Computed values

Cl6Cs2Ge (space group Fm-3m)
functional: DFT (r2SCAN)
density: 3.322 g/cm³
mean distance to the nearest neighbour: 2.615 Å
lattice constant a: 10.33 Å
mean distance from the Cl site to its first shell of neighbours: 2.316 Å
experiment: density 3.45 g/cm³ ((NH4)2PtCl6 type, single crystal), a = 10.23 Å (K2PtCl6 type)

gamma-TiAl (space group P4/mmm), -3% biaxial strain in the (001) plane
functional: EAM (force field)
energy relative to the unstrained cell: 19.23 meV/atom
mean in-plane stress, positive in tension: -6.443 GPa